Calculated properties

Formula & Symmetry & System & Theory & Electron work function [eV] \\
\hline
AuCd-type NbPt (001) surface & - & top layer Pt, then Nb & r2SCAN & 5.0 \\
LaMnNiGe$_2$ (101) surface & I-4m2 & top layer half a plane of La, then Ni & r2SCAN & 3.0 \\